Relaxed structures from a DFT study of Hf on Si's site near the interface of HfO2 on Si(001)

They can include metastable forms and reference structures, such as a clean host or a free molecule. Learned potentials proposed many of the starting structures, and made any amorphous part.

A periodic cell (H4Hf40O90Si103), relaxed in r2SCAN:
237
Lattice="10.8885 0 0 0 10.8885 0 -0.3885 -0.5417 31.6355" pbc="T T T"
O 1.083 4.212 0.173
O 1.239 9.276 0.173
Si 10.777 10.23 0.345
Si 5.529 10.715 0.379
Si 2.278 3.08 0.536
Si 2.356 8.197 0.683
Si 7.437 3.178 0.779
Si 5.894 5.048 0.751
Si 10.873 5.253 0.798
Hf 8.331 9.25 1.309
Si 1.099 1.225 1.621
Si 3.994 9.486 1.765
Si 6.535 1.348 1.925
Si 3.939 4.141 1.889
Si 6.941 6.832 1.899
Si 9.296 4.013 1.972
Si 1.131 6.806 2.087
Si 2.545 -0.012 3.085
Si 10.451 8.235 3.08
Si 10.752 2.59 3.153
Si 5.357 8.122 3.156
Si 8.035 0.062 3.265
Si 5.157 2.684 3.281
Si 2.597 5.451 3.298
Si 8.054 5.427 3.388
Si 1.106 9.489 4.432
Si 1.2 4.018 4.548
Si 3.833 1.292 4.592
Si 9.387 1.368 4.625
Si 6.599 4.037 4.606
Si 3.954 6.83 4.598
Si 6.651 9.528 4.555
Si 9.425 6.815 4.657
Si 5.255 -0.04 5.921
Si 10.734 -0.046 5.916
Si 10.762 5.401 5.946
Si 2.505 8.182 5.87
Si 7.996 8.16 5.941
Si 2.523 2.679 5.953
Si 7.99 2.704 5.96
Si 5.269 5.429 5.962
Si 1.165 1.327 7.302
Si 6.628 1.314 7.299
Si 3.901 4.051 7.308
Si 9.364 4.071 7.293
Si 1.223 6.778 7.296
Si 6.639 6.804 7.297
Si 3.88 9.5 7.267
Si 9.361 9.504 7.304
Si 2.548 -0.022 8.633
Si 8.014 5.444 8.633
Si 5.244 8.141 8.635
Si 7.993 -0.036 8.674
Si 5.276 2.687 8.661
Si 10.705 2.7 8.652
Si 2.561 5.418 8.684
Si 10.721 8.13 8.654
Si 3.888 1.324 10.014
Si 9.359 1.348 10.017
Si 1.179 4.045 10.033
Si 6.661 4.083 9.98
Si 3.939 6.775 10.038
Si 9.363 6.767 10.029
Si 1.211 9.5 9.995
Si 6.598 9.487 10.017
Si -0.131 -0.007 11.342
Si 8.019 2.75 11.349
Si 5.232 -0.035 11.38
Si 2.543 2.68 11.397
Si 5.309 5.398 11.381
Si 10.725 5.412 11.407
Si 2.566 8.149 11.368
Si 7.946 8.092 11.363
Si 6.584 1.427 12.631
Si 9.353 9.497 12.591
Si 3.939 4.034 12.729
Si 1.246 6.769 12.729
Si 1.196 1.325 12.796
Si 9.37 4.059 12.796
Si 6.63 6.727 12.81
Si 3.888 9.484 12.789
Si 7.992 0.049 13.815
Si 10.692 8.148 13.956
Si 5.274 2.695 14.137
Si 2.652 5.413 14.103
Si 5.225 8.084 14.144
Si 2.549 -0.029 14.191
Si -0.121 2.728 14.174
Si 8.002 5.368 14.209
Si 6.69 9.592 15.155
Si 9.244 1.323 15.308
Si 9.478 6.763 15.413
Si 1.128 9.418 15.425
Si 1.321 4.089 15.526
Si 3.969 1.3 15.571
Si 6.601 4.019 15.611
Si 3.931 6.725 15.646
Si 8.125 8.341 16.431
Si 10.34 10.603 16.551
Si 0.35 5.868 16.719
Si 1.991 7.623 16.663
Si 5.561 -0.02 16.753
Si 7.686 2.289 16.796
Si 2.924 2.96 16.9
Si 5.153 5.201 17.107
O 9.192 9.486 17.201
O 6.642 1.102 17.342
O 6.997 7.648 17.336
O 4.041 4.017 17.587
O 10.607 0.426 18.018
H 8.382 2.838 17.987
O 5.013 9.883 17.97
H 2.164 8.059 18.067
O -0.002 5.42 18.233
O 2.375 2.32 18.306
O 5.748 5.755 18.536
Hf 5.98 7.997 19.028
Hf 9.243 10.224 19.295
O 7.721 8.988 19.411
Hf 1.004 1.391 19.458
O 1.679 10.286 19.544
O 3.911 7.875 19.58
Hf 3.682 9.987 19.699
O 10.589 2.838 19.789
O 8.587 6.155 19.845
O 8.101 0.892 19.873
O 4.34 1.048 19.941
O 5.981 3.01 20.015
Hf 10.122 4.859 19.965
Hf 3.953 3.156 20.193
O 10.122 8.737 20.298
Hf 6.83 4.954 20.425
O 2.488 4.546 20.488
O 8.51 3.777 20.645
O 5.488 9.711 20.623
O 6.522 7.127 20.741
O 10.497 0.372 20.782
Hf 6.263 0.871 20.763
O 4.821 5.051 21.05
O 2.098 1.959 21.072
Hf 3.346 6.603 21.134
Hf 8.389 7.843 21.159
Hf 9.219 2.01 21.367
O 0.353 5.275 21.543
Hf 0.869 9.573 21.471
O 1.529 7.64 21.579
O 2.962 10.065 21.636
O 7.608 9.918 21.893
O 7.316 1.943 22.158
O 4.075 2.865 22.241
Hf 1.667 3.799 22.276
O 4.424 7.658 22.329
O 9.143 6.353 22.416
O 6.905 4.966 22.478
O 5.264 0.462 22.647
O -0.215 2.815 22.559
Hf 3.219 0.87 22.735
O 10.185 8.736 22.841
Hf 5.693 9.107 22.752
O 3.051 5.412 22.941
Hf 0.168 6.766 22.995
Hf 5.041 4.515 23.223
O 7.418 7.974 23.245
O 1.084 -0.269 23.269
O 9.228 0.771 23.386
O 2.048 2.25 23.678
Hf 8.627 9.759 23.702
Hf 7.828 6.02 24.007
Hf 0.222 1.459 24.079
Hf 6.796 1.5 24.065
O 0.868 5.03 24.05
O 1.656 7.71 24.345
O 6.098 3.288 24.389
O 3.324 -0.248 24.489
O 5.711 6.002 24.512
O 6.682 10.368 24.47
O 9.94 6.657 24.833
O 4.966 8.603 24.753
Hf 2.628 5.958 24.948
O 3.688 4.207 25.117
O 8.555 4.432 25.183
Hf 1.703 9.564 25.255
O 0.248 2.84 25.536
O 5.12 1.387 25.554
O 8.015 1.53 25.737
Hf 10.516 4.791 25.738
O 8.901 9.611 25.688
O 0.755 0.38 25.794
O 7.642 7.036 25.854
Hf 4.835 10.306 25.877
Hf 5.657 7.267 26.103
Hf 4.357 2.977 26.477
O 1.401 5.608 26.54
O 3.63 6.826 26.497
Hf 9.411 7.775 26.551
O 0.389 8.655 26.727
Hf 7.767 3.302 26.789
O 3.113 9.489 26.782
O 5.921 4.198 26.912
O 6.249 9.209 27.058
Hf 8.029 -0.116 27.284
Hf 0.491 1.817 27.349
O 9.753 3.403 27.329
O 2.482 2.713 27.384
O 9.886 5.973 27.504
O 9.844 0.498 27.838
O 4.519 0.387 27.91
O 7.128 1.733 27.985
Hf 2.268 6.646 28.103
O 6.013 6.767 28.106
O 8.904 8.895 28.193
O 1.479 0.235 28.527
Hf -0.017 9.729 28.639
O 3.615 5.31 28.737
O 4.729 2.985 28.796
O 7.839 4.336 28.755
Hf 3.187 9.94 28.781
Hf 5.843 4.931 28.894
Hf 10.011 4.603 28.969
O 1.721 8.467 28.983
O 6.993 -0.408 29.14
O 0.459 2.984 29.082
Hf 2.438 3.642 29.195
O 1.099 5.381 29.202
Hf 6.491 8.498 29.201
Hf 5.676 1.202 29.268
O 4.533 8.598 29.367
O 7.695 7.011 30.102
O 10.235 10.164 30.427
O 4.569 0.089 30.675
O 2.683 2.44 30.748
O 5.425 4.91 30.815
H 7.238 2.281 30.927
O 9.635 5.412 31.046
H 2.55 6.92 31.157
Si 8.638 6.791 31.377
O 6.425 9.172 31.549

A periodic cell (H4Hf40O90Si103), relaxed in r2SCAN:
237
Lattice="10.8885 0 0 0 10.8885 0 -0.3885 -0.5417 31.6355" pbc="T T T"
O 1.154 4.271 0.128
Si 5.669 10.719 0.358
Si 2.404 3.204 0.514
Si 2.601 8.267 0.565
Si 0.452 10.454 0.585
Si 7.536 3.144 0.73
Si 5.906 4.93 0.724
Si 0.009 5.287 0.745
Hf 8.938 9.561 0.691
Si 1.413 1.403 1.651
Si 7.034 6.671 1.781
Si 4.202 9.459 1.762
Si 6.649 1.334 1.899
Si 9.403 3.965 1.939
Si 4.019 4.154 1.903
Si 1.227 6.899 1.899
Si 10.513 8.323 2.837
Si 8.168 10.791 3.032
Si 2.732 -0.022 3.07
Si -0.037 2.574 3.14
Si 5.556 8.081 3.088
Si 5.253 2.666 3.248
Si 2.652 5.524 3.212
Si 8.163 5.377 3.337
Si 1.179 9.491 4.314
Si 9.439 1.262 4.487
Si 1.286 4.052 4.483
Si 4.08 6.831 4.512
Si 9.537 6.859 4.501
Si 6.794 9.517 4.475
Si 3.961 1.29 4.59
Si 6.689 4.019 4.567
Si -0.072 -0.065 5.835
Si 2.596 8.182 5.767
Si 5.378 -0.078 5.869
Si 8.088 2.643 5.866
Si 2.605 2.693 5.896
Si -0.061 5.43 5.855
Si 5.349 5.414 5.909
Si 8.107 8.141 5.864
Si 1.233 1.325 7.228
Si 6.723 1.295 7.249
Si 9.44 4.056 7.197
Si 1.311 6.776 7.215
Si 6.726 6.797 7.229
Si 3.954 9.491 7.198
Si 9.454 9.486 7.245
Si 3.982 4.045 7.266
Si 8.077 -0.058 8.625
Si 2.616 -0.029 8.567
Si 5.353 2.667 8.61
Si 10.772 2.696 8.587
Si 2.628 5.412 8.63
Si 8.082 5.415 8.564
Si -0.082 8.114 8.596
Si 5.313 8.125 8.574
Si 6.725 4.071 9.935
Si 1.277 9.495 9.945
Si 3.951 1.311 9.964
Si 9.426 1.343 9.968
Si 1.239 4.038 9.983
Si 9.43 6.745 9.966
Si 4.001 6.767 9.99
Si 6.66 9.475 9.967
Si 5.285 -0.051 11.342
Si -0.076 -0.019 11.301
Si 8.072 2.732 11.313
Si 5.361 5.382 11.34
Si 2.621 8.139 11.328
Si 8.004 8.069 11.31
Si 2.598 2.665 11.351
Si -0.112 5.396 11.366
Si 9.397 9.485 12.55
Si 6.629 1.414 12.604
Si 3.983 4.021 12.696
Si 1.29 6.762 12.694
Si 1.245 1.314 12.761
Si 9.415 4.047 12.765
Si 6.678 6.714 12.77
Si 3.933 9.474 12.76
Si 8.024 0.022 13.792
Si -0.162 8.139 13.93
Si -0.083 2.709 14.146
Si 5.308 2.68 14.117
Si 2.685 5.396 14.073
Si 5.265 8.065 14.114
Si 2.584 -0.044 14.172
Si 8.037 5.353 14.183
Si 6.71 9.578 15.146
Si 9.277 1.303 15.283
Si 9.501 6.761 15.39
Si 1.148 9.412 15.415
Si 1.344 4.081 15.506
Si 3.991 1.292 15.563
Si 6.627 4.011 15.597
Si 3.958 6.709 15.618
Si 8.14 8.329 16.43
Si 2.017 7.608 16.64
Si 10.351 10.589 16.559
Si 0.363 5.859 16.705
Si 5.577 -0.033 16.753
Si 7.714 2.273 16.769
Si 2.933 2.951 16.898
Si 5.166 5.19 17.103
O 9.2 9.475 17.211
O 6.673 1.085 17.323
O 7.017 7.644 17.35
O 4.052 4.008 17.582
O 10.595 0.424 18.028
H 8.415 2.811 17.963
H 2.207 8.046 18.042
O 5.023 9.885 17.987
O -0.018 5.42 18.219
O 2.358 2.326 18.305
O 5.742 5.754 18.541
Hf 5.972 7.996 19.027
Hf 9.217 10.236 19.308
O 7.696 8.998 19.433
Hf 0.987 1.4 19.467
O 3.9 7.89 19.602
O 1.663 10.297 19.573
Hf 3.669 9.999 19.726
O 10.57 2.846 19.809
O 8.061 0.893 19.906
O 8.571 6.168 19.881
O 4.314 1.065 19.952
Hf 10.101 4.87 19.957
O 5.95 3.02 20.059
Hf 3.917 3.17 20.219
O 10.092 8.758 20.326
O 2.449 4.559 20.504
Hf 6.806 4.966 20.457
O 8.484 3.783 20.647
O 5.464 9.741 20.664
O 10.469 0.389 20.794
Hf 6.226 0.899 20.802
O 6.497 7.136 20.757
O 2.066 1.973 21.092
O 4.785 5.067 21.071
Hf 3.318 6.625 21.158
Hf 8.355 7.869 21.195
Hf 9.187 2.022 21.384
Hf 0.837 9.592 21.503
O 0.301 5.295 21.557
O 1.495 7.657 21.623
O 2.934 10.085 21.669
O 7.588 9.912 21.93
O 7.29 1.954 22.205
O 4.034 2.877 22.265
Hf 1.615 3.818 22.288
O 4.396 7.675 22.351
O 6.869 4.949 22.512
O 9.095 6.37 22.461
O -0.264 2.829 22.589
O 5.215 0.483 22.695
Hf 3.167 0.887 22.776
Hf 5.661 9.133 22.78
O 10.145 8.749 22.872
O 3.002 5.429 22.958
Hf 0.115 6.784 23.028
Hf 4.99 4.522 23.248
O 1.043 -0.24 23.297
O 7.371 7.98 23.29
O 9.194 0.771 23.43
O 1.998 2.281 23.701
Hf 8.586 9.764 23.757
Hf 7.785 6.021 24.039
Hf 0.177 1.482 24.114
Hf 6.77 1.509 24.116
O 0.814 5.045 24.074
O 6.01 3.285 24.448
O 1.573 7.745 24.41
O 5.662 6.025 24.51
O 6.66 10.384 24.488
O 3.233 -0.191 24.57
O 4.888 8.662 24.764
O 9.896 6.671 24.888
Hf 2.572 5.978 24.963
O 3.643 4.249 25.148
O 8.52 4.428 25.22
Hf 1.632 9.589 25.326
O 5.12 1.385 25.648
O 0.21 2.839 25.59
O 0.651 0.378 25.848
O 7.998 1.533 25.783
Hf 10.479 4.787 25.778
O 8.841 9.592 25.757
O 7.584 7.028 25.886
Hf 4.743 10.329 25.947
Hf 5.595 7.301 26.081
Hf 4.355 3.023 26.5
O 3.574 6.869 26.491
O 1.362 5.615 26.565
Hf 9.332 7.753 26.614
Hf 7.732 3.32 26.846
O 0.27 8.72 26.874
O 3.013 9.509 26.854
O 5.915 4.26 26.961
O 6.192 9.237 27.062
Hf 7.957 -0.099 27.311
Hf 0.421 1.792 27.415
O 2.433 2.664 27.384
O 9.726 3.373 27.387
O 9.843 5.948 27.545
O 4.421 0.356 27.978
O 9.779 0.414 27.985
O 7.07 1.746 28.006
Hf 2.248 6.638 28.121
O 5.925 6.827 28.06
O 8.805 8.793 28.325
O 1.334 0.161 28.714
O 4.674 2.981 28.73
O 3.607 5.317 28.715
O 7.828 4.318 28.776
Hf -0.122 9.622 28.783
Hf 3.103 9.934 28.878
Hf 10.006 4.583 29.027
Hf 5.892 5.035 28.954
O 1.654 8.418 29.018
O 6.925 -0.393 29.122
O 0.452 2.964 29.126
Hf 2.457 3.638 29.17
O 1.078 5.37 29.219
Hf 6.423 8.485 29.214
Hf 5.602 1.225 29.283
O 4.473 8.594 29.41
O 7.242 6.687 30.151
O 4.574 0.084 30.709
O 2.755 2.452 30.717
O 5.259 4.726 30.798
O 9.932 9.807 30.815
H 7.34 2.229 30.884
H 2.787 6.979 31.047
O 9.475 5.342 31.072
O 6.574 9.239 31.429
Si 8.229 6.586 31.467
O 1.349 9.033 31.632

A periodic cell (H4Hf40O90Si103), relaxed in r2SCAN:
237
Lattice="10.8885 0 0 0 10.8885 0 -0.3885 -0.5417 31.6355" pbc="T T T"
Si 7.574 8.052 0.07
O 1.329 4.209 0.22
Si 0.903 10.37 0.415
Si 5.482 10.616 0.419
Si 2.542 3.135 0.516
Si 0.123 5.254 0.624
Si 2.807 8.271 0.562
Si 7.586 3.183 0.695
Si 5.897 4.897 0.708
Hf 9.499 9.584 1.075
Si 1.458 1.38 1.676
Si 6.646 1.33 1.775
Si 1.298 6.914 1.799
Si 9.453 4.037 1.883
Si 4.072 4.116 1.946
Si 6.774 6.724 1.885
Si 4.149 9.478 1.988
Si 8.13 -0.029 3.019
Si 10.835 2.591 3.115
Si 10.737 8.254 3.055
Si 2.707 0.019 3.189
Si 5.323 2.641 3.246
Si 2.679 5.529 3.185
Si 8.189 5.46 3.267
Si 5.456 8.072 3.288
Si 9.438 1.292 4.498
Si 1.302 4.055 4.461
Si 6.745 4.053 4.535
Si 1.262 9.523 4.479
Si 6.823 9.523 4.514
Si 4.014 1.321 4.634
Si 4.009 6.795 4.625
Si 9.549 6.842 4.564
Si 5.414 -0.06 5.911
Si 10.794 -0.04 5.883
Si 2.629 2.721 5.907
Si 8.109 2.683 5.884
Si -0.036 5.408 5.884
Si 5.371 5.393 5.928
Si 2.613 8.177 5.902
Si 8.138 8.162 5.906
Si 1.25 1.349 7.241
Si 9.463 4.061 7.236
Si 6.739 6.8 7.244
Si 6.743 1.328 7.276
Si 3.997 4.051 7.3
Si 1.294 6.772 7.281
Si 4.003 9.503 7.259
Si 9.46 9.504 7.301
Si 2.629 -0.013 8.589
Si -0.095 2.704 8.621
Si 5.36 2.675 8.645
Si 8.097 5.428 8.587
Si -0.087 8.123 8.649
Si 5.346 8.127 8.617
Si 8.081 -0.034 8.662
Si 2.641 5.418 8.668
Si 3.957 1.32 9.995
Si 9.441 1.356 9.998
Si 1.253 4.046 10.019
Si 6.734 4.085 9.957
Si 4.013 6.778 10.021
Si 9.426 6.756 10.007
Si 1.291 9.509 9.969
Si 6.674 9.489 10.006
Si -0.065 -0.01 11.326
Si 8.079 2.745 11.334
Si 8.009 8.082 11.35
Si 5.286 -0.044 11.371
Si 2.606 2.672 11.384
Si -0.107 5.405 11.395
Si 5.37 5.391 11.365
Si 2.63 8.152 11.351
Si 6.633 1.426 12.62
Si 9.408 9.497 12.577
Si 3.991 4.032 12.719
Si 1.294 6.777 12.714
Si 1.25 1.321 12.789
Si 9.416 4.056 12.788
Si 6.677 6.726 12.799
Si 3.933 9.483 12.789
Si 8.028 0.035 13.807
Si -0.155 8.15 13.956
Si 5.312 2.688 14.136
Si 2.686 5.41 14.085
Si 5.262 8.074 14.139
Si 2.582 -0.039 14.2
Si -0.084 2.715 14.164
Si 8.037 5.362 14.204
Si 6.71 9.592 15.156
Si 9.276 1.311 15.302
Si 9.498 6.772 15.405
Si 1.145 9.42 15.45
Si 1.341 4.095 15.509
Si 3.991 1.303 15.577
Si 6.626 4.02 15.616
Si 3.951 6.718 15.636
Si 8.127 8.332 16.441
Si 10.331 10.588 16.584
Si 0.354 5.863 16.718
Si 2.01 7.61 16.664
Si 5.576 -0.022 16.764
Si 7.715 2.284 16.787
Si 2.918 2.959 16.899
Si 5.155 5.196 17.112
O 9.181 9.475 17.22
O 6.673 1.095 17.33
O 6.983 7.629 17.321
O 4.041 4.01 17.586
O 10.553 0.429 18.047
H 8.415 2.821 17.981
O 5.016 9.89 17.981
H 2.201 8.033 18.069
O -0.034 5.412 18.221
O 2.32 2.342 18.293
O 5.721 5.761 18.546
Hf 5.962 7.992 19.019
Hf 9.174 10.253 19.338
O 7.68 8.982 19.4
Hf 0.959 1.411 19.47
O 3.902 7.919 19.595
O 1.654 10.316 19.561
Hf 3.663 10.024 19.732
O 10.534 2.849 19.801
O 8.02 0.92 19.922
O 4.285 1.095 19.919
O 8.537 6.154 19.852
Hf 10.073 4.869 19.961
O 5.93 3.035 20.061
Hf 3.883 3.197 20.197
O 10.08 8.765 20.316
O 2.431 4.58 20.479
Hf 6.795 4.971 20.476
O 8.463 3.784 20.671
O 5.47 9.791 20.663
O 10.443 0.398 20.799
Hf 6.184 0.974 20.808
O 6.481 7.141 20.759
O 2.035 1.992 21.082
O 4.77 5.083 21.067
Hf 3.316 6.658 21.158
Hf 8.344 7.874 21.193
Hf 9.163 2.025 21.411
O 0.293 5.309 21.539
Hf 0.823 9.604 21.496
O 1.492 7.669 21.596
O 2.915 10.099 21.663
O 7.671 9.868 21.872
O 7.266 1.962 22.25
O 3.995 2.895 22.231
Hf 1.603 3.839 22.274
O 4.389 7.71 22.35
O 9.089 6.359 22.433
O 6.851 4.893 22.532
O 10.607 2.862 22.58
O 5.173 0.506 22.688
Hf 3.134 0.897 22.781
Hf 5.684 9.166 22.753
O 2.979 5.457 22.933
O 10.171 8.748 22.866
Hf 0.114 6.794 23.007
Hf 4.938 4.525 23.234
O 1.02 -0.192 23.274
O 7.373 7.968 23.266
O 9.189 0.804 23.443
O 1.987 2.321 23.694
Hf 8.607 9.78 23.741
Hf 7.8 6.002 24.021
Hf 0.167 1.533 24.119
O 0.804 5.071 24.07
Hf 6.766 1.491 24.173
O 6.714 10.383 24.343
O 1.558 7.777 24.375
O 5.795 3.199 24.48
O 5.674 6.021 24.468
O 3.174 -0.128 24.597
O 4.881 8.744 24.736
O 9.886 6.678 24.864
Hf 2.55 6.026 24.95
O 3.618 4.312 25.118
O 8.505 4.424 25.273
Hf 1.543 9.613 25.32
O 0.22 2.895 25.587
O 0.601 0.431 25.841
O 5.179 1.292 25.8
O 7.969 1.533 25.842
Hf 10.489 4.833 25.796
O 7.59 7.06 25.818
O 8.766 9.622 25.755
Hf 5.609 7.331 25.977
Hf 4.566 10.31 26.03
Hf 4.427 3.063 26.404
O 3.625 6.916 26.429
O 1.392 5.701 26.572
Hf 9.306 7.765 26.59
O 0.195 8.798 26.773
O 2.858 9.535 26.878
Hf 7.796 3.307 26.964
O 5.977 4.235 26.965
O 6.118 9.249 27.04
O 2.483 2.665 27.328
Hf 7.929 -0.115 27.356
Hf 0.441 1.838 27.412
O 9.789 3.391 27.433
O 9.877 6.009 27.538
O 6.022 6.798 27.931
O 9.74 0.472 27.983
O 4.335 0.224 28.106
O 7.05 1.707 28.108
Hf 2.423 6.709 28.127
O 8.8 8.851 28.288
O 3.749 5.281 28.623
O 1.289 0.175 28.717
O 4.689 2.908 28.682
Hf -0.19 9.633 28.714
O 7.846 4.361 28.801
Hf 10.203 4.66 29.048
Hf 5.939 5.058 28.951
O 1.478 8.386 28.962
Hf 2.944 9.915 29.047
O 0.585 2.981 29.135
Hf 2.593 3.609 29.128
O 4.128 8.272 29.111
Hf 6.107 8.472 29.075
O 6.832 -0.475 29.197
O 1.284 5.377 29.189
Hf 5.54 1.169 29.317
O 6.866 6.856 30.228
O 4.396 -0.174 30.686
O 2.888 2.387 30.716
O 5.23 4.649 30.784
H 7.389 2.309 30.854
O 9.837 5.184 30.923
O 10.202 9.805 30.855
H 3.152 6.918 31.189
O 6.094 8.868 31.418
O 1.875 9.145 31.378

A periodic cell (H4Hf40O90Si103), relaxed in r2SCAN:
237
Lattice="10.8885 0 0 0 10.8885 0 -0.3885 -0.5417 31.6355" pbc="T T T"
Si 7.433 8.073 0.085
O 1.231 4.138 0.26
Si 5.316 10.574 0.329
Si 0.053 10.863 0.399
Si 2.477 3.094 0.518
O 0.699 9.219 0.612
Si 7.453 3.037 0.728
Si 5.84 4.832 0.727
Si -0.002 5.136 0.676
Si 2.086 8.222 0.792
Hf 9.611 8.926 1.373
Si 1.366 1.37 1.731
Si 6.571 1.139 1.788
Si 3.838 9.422 1.805
Si 9.314 3.922 1.897
Si 6.667 6.684 1.91
Si 4.023 4.008 1.974
Si 1.114 6.607 2.129
Si 8.099 10.606 2.967
Si 10.74 2.533 3.167
Si 5.219 8.028 3.187
Si 2.565 10.824 3.197
Si 5.253 2.484 3.257
Si 2.623 5.298 3.339
Si 8.06 5.359 3.287
Si 10.672 7.942 3.514
Si 9.345 1.133 4.466
Si 6.668 9.408 4.47
Si 1.191 3.903 4.586
Si 6.649 3.923 4.554
Si 3.927 6.708 4.648
Si 1.223 9.431 4.606
Si 3.906 1.198 4.654
Si 9.35 6.582 4.795
Si 8.036 2.541 5.877
Si 5.296 5.295 5.943
Si 7.95 8.053 5.948
Si 5.321 10.712 5.923
Si 10.698 10.758 5.928
Si 2.543 2.576 5.975
Si 10.766 5.232 6.034
Si 2.569 8.07 5.981
Si 1.168 1.221 7.306
Si 6.658 1.22 7.282
Si 9.369 3.878 7.313
Si 3.915 3.956 7.317
Si 1.213 6.676 7.336
Si 6.634 6.678 7.309
Si 3.954 9.396 7.317
Si 9.343 9.396 7.304
Si 2.566 -0.125 8.631
Si 8.028 5.312 8.619
Si 8.003 -0.126 8.681
Si 5.295 2.588 8.654
Si 10.728 2.574 8.691
Si 2.576 5.324 8.702
Si 5.278 8.025 8.679
Si 10.711 8.039 8.668
Si 3.898 1.235 10.009
Si 9.37 1.24 10.042
Si 1.192 3.954 10.048
Si 6.665 3.988 9.984
Si 9.362 6.658 10.024
Si 1.218 9.411 9.996
Si 6.62 9.398 10.036
Si 3.942 6.684 10.062
Si -0.114 -0.101 11.358
Si 5.239 -0.118 11.383
Si 2.562 2.593 11.401
Si 8.03 2.665 11.354
Si 5.321 5.311 11.39
Si 10.735 5.331 11.412
Si 7.965 7.999 11.369
Si 2.57 8.071 11.377
Si 6.587 1.353 12.631
Si 9.367 9.409 12.598
Si 3.947 3.957 12.734
Si 1.246 6.7 12.735
Si 1.209 1.248 12.8
Si 9.374 3.987 12.799
Si 6.635 6.653 12.814
Si 3.891 9.414 12.795
Si 8 -0.026 13.805
Si 10.704 8.084 13.975
Si 5.287 2.634 14.14
Si 2.658 5.35 14.095
Si 5.235 8.02 14.145
Si 2.559 -0.095 14.204
Si -0.11 2.659 14.167
Si 8.011 5.306 14.213
Si 6.692 9.538 15.155
Si 9.25 1.26 15.291
Si 9.472 6.713 15.42
Si 1.131 9.367 15.446
Si 1.317 4.04 15.513
Si 3.972 1.257 15.569
Si 6.604 3.971 15.614
Si 3.929 6.668 15.635
Si 8.128 8.302 16.444
Si 10.335 10.559 16.566
Si 5.568 -0.051 16.743
Si 0.345 5.819 16.71
Si 1.994 7.562 16.663
Si 7.704 2.245 16.781
Si 2.92 2.927 16.883
Si 5.151 5.167 17.106
O 9.189 9.447 17.208
O 6.662 1.059 17.326
O 6.987 7.614 17.334
O 4.039 3.978 17.58
O 10.573 0.417 18.017
H 8.417 2.788 17.962
O 5.005 9.868 17.957
H 2.171 7.973 18.073
O -0.014 5.395 18.224
O 2.337 2.31 18.277
O 5.725 5.742 18.528
Hf 5.965 8.012 19.016
Hf 9.201 10.254 19.313
O 7.698 9 19.388
Hf 0.972 1.414 19.454
O 1.664 10.313 19.536
O 3.903 7.917 19.561
Hf 3.672 10.027 19.701
O 10.558 2.858 19.771
O 8.573 6.173 19.839
O 8.067 0.933 19.882
O 4.315 1.093 19.906
O 5.963 3.035 20.021
Hf 10.104 4.88 19.968
Hf 3.923 3.201 20.167
O 10.098 8.773 20.306
Hf 6.822 4.98 20.432
O 2.471 4.592 20.452
O 8.49 3.796 20.637
O 5.489 9.769 20.608
O 6.508 7.148 20.731
O 10.47 0.404 20.782
Hf 6.228 0.957 20.771
O 2.073 2.009 21.048
O 4.807 5.09 21.035
Hf 3.33 6.652 21.118
Hf 8.368 7.878 21.164
Hf 9.193 2.038 21.378
O 0.345 5.326 21.53
Hf 0.852 9.619 21.469
O 1.518 7.687 21.553
O 2.948 10.107 21.63
O 7.653 9.929 21.86
O 7.299 1.986 22.196
O 4.042 2.918 22.208
Hf 1.655 3.858 22.26
O 4.422 7.708 22.295
O 9.145 6.391 22.412
O -0.239 2.881 22.537
O 6.907 4.953 22.481
O 5.229 0.511 22.626
Hf 3.191 0.928 22.717
Hf 5.699 9.167 22.709
O 3.025 5.476 22.908
O 10.199 8.788 22.86
Hf 0.171 6.821 22.986
O 1.067 -0.178 23.243
Hf 5.003 4.565 23.194
O 7.414 8.002 23.221
O 9.209 0.828 23.414
O 2.032 2.33 23.66
Hf 8.618 9.802 23.71
Hf 7.857 6.034 24
Hf 0.203 1.553 24.079
Hf 6.825 1.554 24.133
O 0.864 5.103 24.054
O 1.651 7.8 24.307
O 5.94 3.294 24.423
O 5.752 6.044 24.448
O 6.695 10.426 24.394
O 3.286 -0.124 24.49
O 4.939 8.7 24.672
O 9.962 6.722 24.841
Hf 2.611 6.058 24.936
O 3.698 4.342 25.076
Hf 1.647 9.659 25.214
O 8.565 4.488 25.261
O 0.249 2.947 25.52
O 5.2 1.389 25.652
O 8.84 9.689 25.716
O 0.729 0.489 25.775
O 8.012 1.603 25.808
Hf 10.554 4.898 25.784
O 7.676 7.135 25.779
Hf 4.757 10.351 25.868
Hf 5.683 7.337 25.968
Hf 4.487 3.112 26.384
O 3.691 6.929 26.421
O 1.452 5.754 26.563
Hf 9.415 7.836 26.557
O 0.343 8.81 26.666
O 3.027 9.566 26.745
Hf 7.873 3.363 26.94
O 6.04 4.264 26.964
O 6.182 9.243 27.002
Hf 8.033 -0.075 27.336
Hf 0.544 1.943 27.333
O 2.574 2.802 27.298
O 9.869 3.511 27.398
O 9.933 6.098 27.545
O 9.836 0.618 27.836
O 4.526 0.33 27.94
O 6.111 6.795 27.915
O 7.154 1.744 28.096
Hf 2.499 6.8 28.13
O 8.96 8.982 28.226
O 1.487 0.333 28.439
O 3.804 5.365 28.643
Hf -0.038 9.821 28.584
O 4.766 2.962 28.716
O 7.903 4.388 28.81
Hf 3.08 10.037 28.771
Hf 10.266 4.742 29.048
Hf 5.989 5.064 28.975
O 4.161 8.3 29.008
Hf 6.128 8.479 29.034
O 1.594 8.573 28.998
O 0.653 3.074 29.087
Hf 2.654 3.686 29.133
O 6.892 -0.479 29.166
O 1.341 5.474 29.196
Hf 5.655 1.206 29.277
O 6.836 6.852 30.234
O -0.353 -0.432 30.441
O 4.364 -0.152 30.56
O 2.844 2.438 30.722
O 5.225 4.637 30.805
H 7.285 2.21 30.873
O 9.866 5.222 30.958
H 2.091 7.189 31.088
O 5.93 8.814 31.371
